Simulation summary

We ran RPBE//rev-vdW-DF2 on cyclo[CH(SiCl2)CHCHCHCH]* ⟶ cyclo[CH(SiCl)CHCHCHCH]* + Cl* on Mo3Si(110) with Si termination (remark: not checked against measurements) and found that its surface reaction energy ΔE, each adsorbate in its own cell is 0.33 eV. When H at an interstitial site in amorphous In-Ga oxide (In:Ga = 2:1 at. ratio) (180-atom model no. 6) is calculated with DD-PBE0 (remark: a learned potential made the glass; not checked against measurements), the level depth E_C − ε(+1/-1) with each charge at its own most stable site (charge -1 limited to the hydride form) is -0.71 eV and the energy of the conduction band minimum relative to the (+1/-1) transition level, between each charge state's most favourable site is -0.20 eV. We ran r2SCAN meta-GGA on La incorporated on the Ca sublattice (La_Ca) in fluorite calcium fluoride (global-minimum configuration found for each charge state) (remark: not checked against measurements) and found that its trap level E_t − E_v (0/+) is 7.38 eV, its pressure coefficient of the (+1/0) transition level relative to the valence band maximum is 17 meV/GPa and its ∂(E_CBM − ε(+1/0))/∂P is 50 meV/GPa. We ran transition-state theory with Eckart tunneling on ωB97M-V//ωB97X-D3(BJ) on the protonolysis reaction BF3(g) + HCl(g) → BClF2(g) + HF(g) (remark: this method missed its lab check on rates) and found that its log10(k_∞/k_coll) at 100 °C is -19.0, its log10(k_∞/k_coll) at 200 °C is -15.8, its log10(k_∞/k_coll) at 300 °C is -13.6 and its log10(k_∞/k_coll) at 400 °C is -12.1. We ran DD-r2SCAN on H at an interstitial site paired with Ga incorporated on the Si sublattice (H_i–Ga_Si) in α-quartz silica [P3221] (total magnetic moment 1 μB for q = -1 and 0 μB for q = -2, metastable configuration at q = -2) (remark: it has rearranged away from the named sites; one charge is never the lowest (negative U); the pair isn't bound at some charges) and found that its total mass-weighted distortion ΔQ (-1/-2) is 7.66 amu^½ Å and its largest atomic displacement between the -1 and -2 charge states is 0.56 angstrom. We ran r2SCAN meta-GGA on an O atom (bonded to 1 In, 1 Ga and 2 Zn; 2.73 Å from the defect) at interstitial H (charge -1; as a hydroxyl; nearest metals Zn at 2.3 Å, In at 2.5 Å, In at 2.6 Å, In at 2.7 Å and In at 2.9 Å) in melt-quenched amorphous InGaZnO4 (quench rate 270 K/ps) (remark: such values missed their lab check; a learned potential made the glass; metals trap two of the electrons, and in HSE06 such forms are almost never as stable as charge +1) and found that its ¹⁷O quadrupolar coupling constant C_Q is -4.29 MHz and its asymmetry parameter η of the electric field gradient tensor is 0.80. We ran HSE06 hybrid DFT on AlN (wurtzite), Ca content 8.33% and Zr content 8.33% of cation sites (zero stress, one Al40Ca4Zr4N48 special quasirandom structure (SQS)) (remark: the same calculation in r2SCAN+rVV10 missed its lab check) and found that its piezoelectric coupling coefficient k_t^2 is 9.7 %. When the Rh(CF3C(O)CC(CF3)O) adspecies on (111)-oriented Rh is calculated with rev-vdW-DF2, the shortest Rh_ads–Rh_surf distance is 2.40 angstrom, the nearest surface Rh distance from adsorbate C is 2.05 angstrom, the nearest surface Rh distance from adsorbate O is 2.02 angstrom, the Rh–O bond length in the adsorbate is 1.93 angstrom, the largest O-C bond length inside the adsorbate is 1.36 angstrom and the maximum C-C bond length within the adsorbate is 1.55 angstrom. When Mo(CH2CHCH2)(CO) adsorbed on Mo(321) is calculated with rev-vdW-DF2, the q_Bader(ads) is -1.70 e, the work function change upon adsorption at one adsorbate per 1.11 nm² is -0.33 eV and the harmonic ν_max of the adsorbate is 3056 cm⁻¹. We ran DD-PBE0 on a substitutional nitrogen impurity (N_O) in amorphous In2O3 (at the oxygen site whose three bonds to indium measured 2.04, 2.05 and 2.10 Å before defect formation) (remark: a learned potential made the glass; not checked against measurements, and a related check on crystals missed; a single hole may be bound too weakly; one site in one model; may include the glass's own relaxation) and found that its trap depth E_c − E_t (0/+) is 0.06 eV, its trap depth E_c − E_t (-/0) is 0.65 eV, its trap level E_t − E_v (0/+) is 2.69 eV and its trap level E_t − E_v (-/0) is 2.10 eV. When the gas-phase reaction [InH2(NEtMe)]2 → 2 InH2(NEtMe) is calculated with a collision-limit estimate on CCSD(T)//PBE0-D3(BJ) (remark: not checked against measurements), the upper bound on log10(k∞/s⁻¹) at 200 °C is -3.0, the upper bound on log10(k∞/s⁻¹) at 300 °C is 1.0 and the upper bound on log10(k∞/s⁻¹) at 400 °C is 3.8. When the reaction Zr(CH3)* + F* + Al(CH3)3(g) → Zr(CH3)2* + AlF(CH3)2(g) at a top Zr atom (originally bonded to 6 F) on (-111) surface of β-ZrF4 (1.80 nm² surface cell) is calculated with ωB97M-V//r2SCAN+rVV10 (remark: not checked against measurements), the reaction energy of ligand uptake is 0.82 eV. When the reaction HfCp(NMe2)3 → Hf(C5H5)(NMe2)2* + NMe2* (HfCp(NMe2)3 = (cyclopentadienyl)tris(dimethylamido)hafnium) at a full inhibitor layer of butanoic acid (bound by nPrCOOH → C4H7O* + O* + ½ H2; 4.0 per nm²) on bare tungsten(110) (cell footprint 1.48 nm², gas pressure set to 10 Pa) is calculated with transition-state theory on r2SCAN+rVV10 (remark: not checked against measurements; from a constrained structure, not a true saddle; with estimated vibrations), the log10 of the prefactor of the reaction from the adsorbed state in s⁻¹ at 250 °C is 8.2 and the log10(k/s⁻¹) from the adsorbed state at 250 °C is -24.9. We ran ωB97M-V//r2SCAN+rVV10 on HCl adsorbed on fluorinated rutile SnO2(110), with 4.7 terminal F and 4.7 bridging F per nm² (coverage 0.78 per nm², intact) (remark: not checked against measurements; depends on the slab's thickness) and found that its ΔE_ads (negative means binding) is -0.31 eV. We ran ωB97X-D3(BJ) on gaseous Ga(O2CH)3⁺ (doublet, rearranged, cation of: tris(formato)gallium) and found that its Ga Hirshfeld charge is 0.72 e and its unpaired spin population on gallium from Hirshfeld analysis is 0.00. We ran PBE0-D3(BJ)//ωB97X-D3(BJ) on the gas-phase dissociation Ca(O2CH) → Ca + O2CH (remark: not checked against measurements) and found that its BDE at 0 K is 4.67 eV.